Simulation summary

crystal, symmetry, functional, transverse speed of sound in a polycrystal [km/s], elastic Debye temperature [K]
Mn-Fe-Pt-Ni compound MnFe5Pt2Ni8, "P1, no. 1", MACE-MPA-0 (machine-learned potential), 2.881, 417.9
scandium hafnium titanium nitride (Sc3HfTi4N8), "C2/m, no. 12", SevenNet-0 (machine-learned potential), 4.373, 661.9
Au3Te6Br2Cl, "P1, no. 1", rVV10, 1.166, 125.2
K2TeIBr3, Fmm2, PET-MAD-S 1.6 (machine-learned potential), 1.238, 122.3
Al3Ni2Ru4Ti2Si, "I4mm, no. 107", PET-OMat-S (machine-learned potential), 3.494, 488.9
Sr2InGa3O8, R-3m, r2SCAN, 2.281, 326.0
Ta2CrWN2, P4mm, PBEsol, 3.541, 518.9
Ti12Ir2CuNi, Fm-3, MACE-MPA-0 (machine-learned potential), 2.275, 308.0